First-principles data

At the PBEsol+SOC level, L12 Ni₃Ge shows a DOS within ~0.2 eV of EF of 0.601 states/eV per atom.